Task: estimate the PBE0@PBE result for the (11-20) surface of LaLuO3 (P3m1) (3.8 Å film).
Answer: electron affinity (EA) 1.03 eV

Q: What does AM05 give for the (11-20) surface of ferroelectric LiNbO3 (R3c) (10.3 Å film)?
A: The electron affinity (EA) is 3.66 eV.
Experiment gives LiNbO3 (R3c) an electron affinity of 1.5 eV.